Simulation summary

amorphous HfO2 surface bearing 6.7 OH groups per nm², reaction O-H* + Hf(NEtMe)4 → O-Hf(NEtMe)3* + HNEtMe (Hf(NEtMe)4 = tetrakis(ethylmethylamido)hafnium) at a full inhibitor layer of acetylacetone (enol) (bound by Hacac + OH* → C5H7O2* + H2O; 3.3 per nm²), less one molecule per cell,, lateral cell area: 1.19 nm² | r2SCAN+rVV10 (remark: not checked against measurements; one patch of a glass that a learned potential made) | apparent barrier (transition state vs. separated reactants) 0.58 eV | transition-state destabilization by the inhibitor (positive if raised), inhibited minus uninhibited surface at their respective best sites 2.74 eV | reaction energy from the separated reactants to the adsorbed products 0.57 eV | net reaction energy with reactants and products at infinite separation 1.03 eV
oxygen vacancy in amorphous In–Ga–Zn–O (In:Ga:Zn = 3:1:1), averaged over sites | HISS (remark: a learned potential made the glass; leaves out levels buried in the valence band, so may be too shallow; some of its traps are shallow in r2SCAN, and may ionise in a larger cell) | EKS − E_CBM for the filled defect level, q = 0 -1.45 eV
NiCl2(10-14), reaction Ni(PMe3)* + 2 Cl* → Ni vacancy + NiCl2(PMe3)(g) at a top Ni atom (originally bonded to 5 Cl), 1.44 nm² cell | rev-vdW-DF2//r2SCAN+rVV10 (remark: not checked against measurements; a structure isn't fully relaxed; another spin state is close in energy; its electronic state is in doubt) | desorption energy of the volatile etch product 2.40 eV
H-passivated Ge(111) surface with one H bonded to each top-layer Ge, band of the Ge-H stretch of GeH bonded to three Ge (9 modes per cell), lateral cell size 1.2 nm² | r2SCAN+rVV10 | harmonic frequency ω of the band's lowest-frequency mode 2041 cm^-1 | highest harmonic frequency in the band 2057 cm^-1
formation of [GeF2(OH)2(H2O)2] from [GeF(OH)3(H2O)] and HF in aqueous solution | r2SCAN-D4/SMD//B3LYP-D4 with 12 explicit outer waters (remark: not checked against measurements, and ωB97M-V/SMD's mean absolute error on binding constants is 1.8 log units) | decimal logarithm of the equilibrium constant K at 25 °C 0.6
neutral Tc atom interacting with a neutral Lu atom in vacuum, lowest-lying state found, taken as positive with the positive pole at Lu | scalar-relativistic r2SCAN | electric dipole moment at an internuclear distance of 1.4 Å 0.61 D | electric dipole moment at an internuclear distance of 1.5 Å 1.12 D | electric dipole moment at an internuclear distance of 1.6 Å 1.62 D | electric dipole moment at an internuclear distance of 1.8 Å 0.83 D | electric dipole moment at an internuclear distance of 2 Å 0.60 D
surface dissociation step C2H2* + * → CHC* + H* on Hf/N-terminated HfN(100) | rev-vdW-DF2 (remark: this method missed its lab check; the program warned about an electronic state) | energy barrier for the surface reaction from the adsorbed initial state 0.92 eV
(La, Ga) co-substituted perovskite CaTiO3 (2 La on Ca sites and 2 Ga on Ti sites per 8 formula units), one quasirandom cell at its zero-stress lattice parameters, Pm space group, pseudocubic axes ordered a ≤ b ≤ c | PBEsol on r2SCAN+rVV10 geometries (remark: not checked against measurements) | a-axis Born effective charge averaged over the Ti atoms 6.76 e | avg. Ti Born effective charge (BEC, bb component) 6.43 e | mean titanium Born dynamical charge along c 6.24 e | a-axis Born effective charge averaged over the Ga atoms 3.34 e | avg. Ga Born effective charge (BEC, bb component) 4.12 e | mean gallium Born dynamical charge along c 4.09 e
amorphous Al2O3 surface bearing 7.2 OH groups per nm², MoCl5 adsorbed on a full inhibitor layer of pyrrole (bound by pyrrole + OH* → C4H4N* + H2O; 2.7 per nm²), lateral cell area: 1.11 nm² | r2SCAN+rVV10 (remark: one patch of a glass that a learned potential made; the slab has a lower form) | shortest Cl–H distance between the molecule and the surface (Cl in the molecule, H in the surface) 2.33 Å | shortest Cl–Al distance between the molecule and the surface (Cl in the molecule, Al in the surface) 2.40 Å | vertical distance of the precursor's Mo above the undisturbed layer's highest heavy atom 0.2 Å | total Bader charge of the adsorbed molecule -0.74 e
an antiparallel bilayer of H-MoTe2 in AbA BaB stacking, sites lettered from the bottom, anions in capitals | DFT-LDA (remark: not checked against measurements) | absolute VBM position (referenced to the vacuum above) -5.018 eV | conduction band minimum relative to the top vacuum level -4.125 eV
methylated amorphous SiO2 with 2.8 × 10¹⁴ Si-CH3/cm² and 1.4 × 10¹⁴ OH/cm² (SiOCH model), NH3 adsorbed on a full inhibitor layer of bis(dimethylamino)dimethylsilane (bound by SiMe2(NMe2)2 + H* → SiC4H12N* + C2H7N; 0.7 per nm²), lateral cell area: 1.45 nm² | ωB97M-V//r2SCAN+rVV10 (remark: r2SCAN+rVV10 missed its lab check on layers' densities and losses; one patch of a glass that a learned potential made; the slab may have a lower form) | ΔE_ads for the molecularly adsorbed state (negative = stable) -0.36 eV
monoclinic ZrO2 (space group P2_1/c), C_O–Mg_Zr center, charge +2, on the O site with 3 Zr at 2.05 to 2.16 Å, atom: C with 2 O at 1.31 to 1.34 Å, 1 Mg at 2.35 Å and 2 Zr at 2.43 to 2.65 Å, part of the defect | PBEsol ΔSCF on r2SCAN geometries (remark: such values missed their lab check; less sure, as charge may have moved towards the hole) | ΔEB(C 1s) relative to C_i (q = +4) -3.34 eV
low-density non-crystalline InGaZnO4 (mass density 4.75 g/cm³), Ga atom (neighbours O at 1.84, 1.87 and 1.87 Å; H at 1.62 Å; nearest metal Zn at 3.16 Å; 1.62 Å from the defect) at an O vacancy holding two H (charge 0; as two H on metals; the missing O was bonded to 2 In, 1 Ga and 1 Zn; nearest metals In at 2.0 Å, Ga at 2.3 Å, In at 2.5 Å, Zn at 2.5 Å and Zn at 3.4 Å) | HSE06 on r2SCAN geometries (remark: such values missed their lab check; a learned potential made the glass; the sign means little, as η is near 1) | ⁷¹Ga QCC (C_Q) 10.6 MHz | quadrupole asymmetry parameter η 0.90
H-terminated Si(001)-(2×1), band of the twist of GeH2 bonded to two Si (mixed with the wag of GeH2 bonded to two Si; one mode per cell) at the reacting site before the step H* + H* → H2(g) (with one atom from each of two neighbouring top atoms that aren't dimerised (SiH-H and GeH-H); each site atom also has an outer H), lateral cell size 2.4 nm² | GGA-PBEsol | harmonic vibrational frequency 553 cm^-1
α-PbO2-type TiO2 with 2 La substituted for Ti and 1 O vacancy per 12 formula units, lowest in energy of the arrangements tried, cell shape and volume relaxed | DFT-LDA (remark: the same calculation in r2SCAN+rVV10 missed its lab check; the rutile cell is probably only metastable; the rutile cell is partly reconstructed; the rutile cell can't hold a distortion that may lower it; the α-PbO2-type cell is probably only metastable; the α-PbO2-type cell is partly reconstructed; these methods wrongly put other TiO2 phases below rutile; the α-PbO2-type cell's phonons weren't tested) | E − E_rutile -97.7 meV per formula unit
one Rh atom on free-standing monolayer h-BN with a 21.8° tilt boundary of pentagons and heptagons, with B-B bonds | rev-vdW-DF2 on r2SCAN+rVV10 geometries (remark: not checked against measurements) | Eb(top→bottom) through the sheet, referenced to the landing site 3.06 eV | permeation barrier through the sheet from the lower side, relative to the adsorption site where the atom lands 2.44 eV
gas-phase reaction MoCl5(NH3) → MoCl5 + NH3 | a collision-limit estimate on ωB97M-V//PBE0-D3(BJ) (remark: not checked against measurements) | log₁₀ of the upper-bound high-pressure-limit rate coefficient in s⁻¹ at 200 °C 6.5 | log₁₀ of the upper-bound high-pressure-limit rate coefficient in s⁻¹ at 300 °C 8.5 | log₁₀ of the upper-bound high-pressure-limit rate coefficient in s⁻¹ at 400 °C 9.9
La-doped m-HfO2 (P21/c), 12.5 cat% La, with 3.12% compensating O vacancies, on a (111) polar-phase template at +2% epitaxial strain, in its own energetically favored orientation, one Hf28La4O62 quasirandom configuration | DFT-LDA (remark: not checked against measurements) | mean static dielectric constant at fixed strain 19.7 | out-of-plane static permittivity at fixed strain, long axis about 55° and twofold axis about 55° from the film normal, with the normal inside the obtuse monoclinic angle 19.9 | ε∞ (mean) 5.05 | ε_min^S (static, smallest principal value) 17.6 | intermediate principal static dielectric constant at constant strain 20.0 | greatest principal value of the static relative permittivity tensor at zero strain change 21.5
the reaction C2H2* + O* → CHC* + OH* on Ru(10-11) | rev-vdW-DF2 (remark: not checked against measurements) | reaction energy at infinite separation of the adsorbed species 0.33 eV
electron-impact cracking of NSi2H6 gas to SiH3NSiH2⁺ + H + 2e⁻, parent molecule: disilylaminyl radical | B2GP-PLYP-D3(BJ)//ωB97X-D3(BJ) (remark: not checked against measurements) | minimum energy thermochemically required for the reaction at 0 K 10.47 eV
the reaction Ti(CH3)Cl2* → TiCl2* + CH3* on Al-terminated Al3Ti(110) | harmonic transition-state theory on r2SCAN+rVV10//rev-vdW-DF2 (remark: the same calculation in rev-vdW-DF2 missed its lab check on barriers) | log₁₀(k_−1/s⁻¹), reverse step, per site with θ = 1 for each reacting adsorbate, T = 300 °C 10.2
dissociative electron ionisation of an isolated TeOF4 molecule giving neutral TeF4, O⁺ and 2 outgoing electrons | PBE0-D3(BJ)//ωB97X-D3(BJ) (remark: not checked against measurements) | minimum energy thermochemically required for the reaction at 0 K 15.48 eV
conversion of adsorbed CH3 and adsorbed oxygen into adsorbed CH2 and adsorbed OH on Ir(111) | r2SCAN+rVV10//rev-vdW-DF2 (remark: not checked against measurements) | reaction energy at infinite separation of the adsorbed species 0.13 eV
neutral Se atom interacting with a neutral Os atom in vacuum, most stable electronic state found | scalar-relativistic r2SCAN | highest occupied molecular orbital energy at a separation of 1.4 Å -4.85 eV | highest occupied molecular orbital energy at a separation of 1.5 Å -4.53 eV | highest occupied molecular orbital energy at a separation of 1.6 Å -4.35 eV | highest occupied molecular orbital energy at a separation of 1.8 Å -4.74 eV | highest occupied molecular orbital energy at a separation of 2 Å -5.13 eV
4H-SiC (space group P6_3mc), B_C–H_i center, 4H polytype, charge -1, spin 1/2, on the quasi-cubic site of C, about Cs symmetry, nucleus: Si with 1 H at 1.70 Å, 3 C at 1.87 to 1.89 Å and 1 B at 1.99 Å, 1.7 Å from the atom with the most spin | DD-PBE0 on HSE06 geometries (remark: this charge is never the stable one; rough, as it's sensitive to the k-mesh; the isotropic part lacks core polarization) | A_iso(²⁹Si) -127 MHz | anisotropic ²⁹Si hyperfine constant b (A∥ = a + 2b) -3.56 MHz
SiO2 on Si3N4, O vacancy (charge -1; spin moment 1 μB; 2.7 Å into the amorphous SiO2 from the interface; nearest its centre are Si at 1.7 Å, Si at 1.7 Å and O at 2.6 Å) in a stack | PBEsol on HSE06 geometries (remark: atoms' shifts narrowly missed their lab check; one small model of the interface) | defect-induced initial-state Si 2p binding-energy shift averaged over 2 atoms 1.7 Å from the defect center -2.10 eV | O 1s ΔBE due to the defect (initial state, single atom, r = 2.6 Å from the defect centre) -1.18 eV | O 1s ΔBE due to the defect (initial state, single atom, r = 2.8 Å from the defect centre) -1.30 eV | defect-induced initial-state O 1s binding-energy shift for one atom 2.9 Å from the defect center (lower-valued of 2 site types at that distance) -1.38 eV | defect-induced O 1s BE shift without final-state effects (mean of 2 atoms 2.9 Å from the defect center, higher signed value of the 2 site types there) -1.28 eV | O 1s ΔBE due to the defect (initial state, single atom, r = 3.1 Å from the defect centre) -1.44 eV
ZB GaAs, N_As, neutral charge state, defect density 1×10²⁰ cm⁻³ | r2SCAN + T-matrix and Boltzmann transport (remark: this method missed its lab check) | phonon thermal conductivity at 300 K with the defect's mass mismatch but unchanged force constants 36.3 W/(m K) | lattice thermal conductivity at 300 K with defect scattering from force-constant changes only 33.2 W/(m K)
a-InGaZnO (In:Ga:Zn = 1:4:1), O atom (neighbours Ga at 1.88 Å (which has 5 O), Ga at 1.89 Å (5 O), Ga at 2.02 Å (5 O); H at 2.18 Å; 2.18 Å from the defect) at interstitial H (charge 0; as H on metal; nearest metals Zn at 2.0 Å, Ga at 2.1 Å, Ga at 2.6 Å, Ga at 2.9 Å and Ga at 3.2 Å) | LAK on r2SCAN geometries (remark: a learned potential made the glass; this form is never the stable one in HSE06) | ¹⁷O isotropic hfcc -55.0 MHz | smallest-magnitude principal component of the oxygen-17 hyperfine interaction -31.0 MHz | intermediate-magnitude principal component of the oxygen-17 hyperfine interaction -32.0 MHz | ¹⁷O hyperfine coupling Azz (largest-magnitude principal value) -101 MHz
amorphous ternary oxide containing gallium and zinc in a mole ratio of 1 to 2, O atom (neighbours Ga at 1.85 Å (which has 4 O), Zn at 1.98 Å (4 O), Zn at 2.00 Å (4 O), Zn at 2.31 Å (4 O); 3.37 Å from the defect) at an O vacancy holding one H (charge +1; as H on metal; the missing O was bonded to 2 Ga and 1 Zn; nearest metals Ga at 1.8 Å, Zn at 1.9 Å, Zn at 2.5 Å, Ga at 3.2 Å and Zn at 3.6 Å) | r²SCAN (remark: such values missed their lab check; a learned potential made the glass; includes a lasting rearrangement of the glass) | ¹⁷O quadrupolar coupling constant C_Q 2.76 MHz | quadrupole asymmetry parameter η 0.16
beta-Si3N4 (space group P6_3/m), Vac_N–Vac_Si center, 3-coordinate N site, mean N–Si bond length 1.74 Å, spin-only moments 0 μB (charge -1) and 1 μB (charge -2), charge -2 in a higher-lying local minimum | r²SCAN (remark: one charge is never the lowest (negative U); such energies were too low in their lab check) | vertical transition energy for radiative electron capture, initial charge state -1 0.16 eV | vertical excitation energy from the VBM to the defect level, initial charge state -1 4.83 eV
a-Co20Si80, prepared by melt quenching, static atoms | PBEsol + Kubo-Greenwood (remark: the same calculation in r2SCAN missed its lab check on glasses; such Si-rich glasses come out far too low; not fully relaxed; a learned potential made the glass) | ρ0 196 uOhm cm
a-InGaZnO (In:Ga:Zn = 2:1:1), O atom (bonded to 1 In, 2 Ga and 1 Zn; 3.34 Å from the defect) at interstitial H (charge -1; as H on metal; nearest metals Ga at 1.7 Å, Ga at 1.7 Å, Ga at 2.8 Å, Ga at 3.1 Å and Zn at 3.3 Å) | HSE06 on r2SCAN geometries (remark: such values missed their lab check; a learned potential made the glass; usually not the lowest form at this charge) | ¹⁷O quadrupolar coupling constant C_Q 3.03 MHz